Q: What does r2SCAN+rVV10 give for an O atom (in C5H13OSi; bonded to C and Si; accepting 2 H bonds from O) of the adsorbed product of the step O-SiMe2(NMe2)* + iPrOH → O-SiMe2(OiPr)* + HNMe2 (earlier: SiMe2(NMe2)2 binds at O-H and loses NMe2 as HNMe2) on α-cristobalite SiO2(101) with 4.9 single silanols per nm² (coverage 0.61 per nm²) (remark: the product may have lower forms)?
A: The bond length O-C is 1.46 Å, the bond length O-Si is 1.68 Å, the shortest hydrogen-bond length from H to its acceptor (accepted from O) is 1.79 Å and the height above the adsorbate-free surface's top heavy atom is 1.3 Å.